First-principles data

Compound, System, Functional, Remark, Ionization potential [eV]
Sn2PtS5Se, sheet, r²SCAN, doubtful, 6.51